Calculated properties

AgAlTe2 (silver aluminum telluride) (I-42d) (-1.5% uniaxial strain along [100]) was studied in DFT-LDA (remark: doubtful), where its mean high-frequency relative permittivity equals 9.302 and its direction-averaged n(0) equals 3.050.